{"compound": "TiCl4 adsorbate on an unpassivated Si0.5Ge0.5(100) substrate, p(2×2) buckled-dimer reconstruction", "system": "molecular adsorption, coverage 0.82 nm⁻²", "method": "r2SCAN+rVV10", "remark": "partly dissociated, with a bond stretched by over 18%; one random arrangement of the alloy; at best metastable, as a reacted form is lower in r2SCAN+rVV10", "shortest bond from adsorbate Ti to surface Ge [angstrom]": 2.63, "shortest bond from adsorbate Cl to surface Ge [angstrom]": 2.34, "shortest bond from adsorbate Cl to surface Si [angstrom]": 2.18, "largest change in Ti–Cl bond distance upon adsorption [angstrom]": 0.404}